Computed values

## AuAg [P-3m1]
PBEsol+SOC results
remark: doubtful: it includes the strain energy of another functional's geometry
formation energy per atom: 0.00 eV atom⁻¹
lab value: Ag0.5Au0.5 (alloy, Fm-3m): formation enthalpy -0.95 kcal/mol (solid solution)

## NbNi5 [P-62m]
DFT-HSE06 results
formation energy per atom: -0.04 eV atom⁻¹

## Mo2RhAl [Pmmm]
DFT (LDA) results
remark: doubtful: it includes the strain energy of another functional's geometry
formation energy per atom: -0.24 eV atom⁻¹

## Ta2RhRu [P4/mmm]
DFT-PBEsol results
formation energy per atom: -0.35 eV atom⁻¹

## NaCa2PO [P4/mmm]
DFT (LDA) results
formation energy per atom: -1.90 eV atom⁻¹

## CaSnSSe [Pmm2]
DFT-PBEsol results
formation energy per atom: -1.28 eV atom⁻¹

## CaZr2Ag2 [I4/mmm]
DFT (LDA) results
formation energy per atom: 0.04 eV atom⁻¹

## MgYPt2Si2 [P-3m1]
DFT-r2SCAN results
formation energy per atom: -1.02 eV atom⁻¹